With DFT-r2SCAN, we obtain for Rb2AgBrF3 [Amm2] an electron effective mass of 12.00 m_0.